{"formula": "AlN", "sg": "P6₃mc, no. 186", "case": "ordered alloy with B substituting for 1 of 2 Al atoms, wurtzite, charge-neutral AlBN₂ supercell, space group P3m1, B occupying entire (0001) planes, uniaxial tension along [0001], other stress components relaxed", "xc": "r²SCAN", "Al-N bond length (most elongated bond of this type) under a tensile strain of 12.5% [Å]": 2.179, "Al-N bond length (most elongated bond of this type) under a tensile strain of 15% [Å]": 2.285, "Al-N bond length (most elongated bond of this type) under a tensile strain of 16.2% [Å]": 2.344, "Al-N bond length (most elongated bond of this type) under a tensile strain of 17.5% [Å]": 2.407}